Calculated properties

With HSE06, we obtain for an O vacancy with 2 neighboring O replaced by 2 N, near the a-SiO2/a-InGaZnO4 interface (within non-crystalline InGaZnO4, 1.2 Å from interface no. 2) (remark: one site in one model) a M_tot (spin) for charge state -1 of 1 μB and a peak single-atom spin from Hirshfeld population analysis, on In, in the -1 charge state of 0.29 μB.
Calculations on interstitial C near the interface of SiO2 on 4H-SiC(11-20) (4.7 Å into the amorphous SiO2 from interface 1, bonded to 2 O + 1 Si at charge +2, bonded to 1 O + 2 Si at charge -2) with HSE06 (remark: one site in one model; the defect moves or rebonds away from this site) yield a M_tot (spin) for charge state +1 of 1 μB, a shortest bond length of the C atom, to O, charge state +1 of 1.175 Å, an atomic charge of C in the intrinsic atomic orbital basis, charge state +1 of -0.07 e and a peak single-atom spin from Hirshfeld population analysis, on C, in the +1 charge state of 0.46 μB.
Calculations on missing O atom near the interface of amorphous Al2O3 with amorphous InGaZnO4 (1.6 Å from interface 2 in a-InGaZnO4, coordinated by 2 In and 2 Zn) with HSE06 (remark: one site in one model) yield a M_tot (spin) for charge state 0 of 0.00 μB and a minimum zinc–zinc separation across the vacancy in the 0 charge state of 2.75 Å.